First-principles data

(0 1 0)-oriented orthorhombic NaO surface in Immm, 9.7 Å film
functional: CHGNet 0.3.0 (machine-learned potential)
surface formation energy: 0.32 J/m2

(0001)-oriented rhombohedral Au₆AgSn₈ surface in R3̄, 12.5 Å film
functional: HSE
remark: doubtful: it includes the strain energy of another functional's geometry
surface formation energy: 0.29 J/m2

(1 0 1)-oriented tetragonal LaAuO surface in P4/nmm, 14.1 Å film
functional: MACE-MPA-0+D3(BJ) (machine-learned potential)
surface formation energy: 1.07 J/m2

(1 0 1)-oriented tetragonal Fe₂CoB₂ surface in P4/mbm, 5.0 Å film
functional: HSE
remark: doubtful: it includes the strain energy of another functional's geometry
surface formation energy: 2.98 J/m2

(1 0 0)-oriented monoclinic Au₈Zn₂Sn surface in C2/m, 14.1 Å film
functional: optB88-vdW
remark: doubtful: it includes the strain energy of another functional's geometry
surface formation energy: 1.08 J/m2

(0 0 1)-oriented B19 MoRh surface in Pmma, 4.8 Å film
functional: GGA-PBEsol
surface formation energy: 2.57 J/m2

(112̄0)-oriented rhombohedral MgZn₄S₃Te₂ surface in R3m, 4.0 Å film
functional: GGA-PBEsol
surface formation energy: 0.23 J/m2

Mg2CdZn2Te5 in I-4m2, (100) surface, 6.7 Å film
functional: GGA-PBEsol
surface formation energy: 0.34 J/m2

Ti2Ru3Ga in P4/mmm, (101) surface, 11.5 Å film
functional: GGA-PBEsol
surface formation energy: 2.98 J/m2

(112̄0)-oriented rhombohedral InAl₃PAs₃ surface in R3m, 4.1 Å film
functional: PET-OMAD-S (machine-learned potential)
surface formation energy: 0.66 J/m2

(0 0 1)-oriented tetragonal TaNb₂O₆ surface in P4₂/mnm, 8.7 Å film
functional: r²SCAN
surface formation energy: 1.25 J/m2

(1 0 0)-oriented tetragonal CaFeNiSi₂ surface in I4̄m2, 11.6 Å film
functional: WC
remark: doubtful: it includes the strain energy of another functional's geometry
surface formation energy: 1.94 J/m2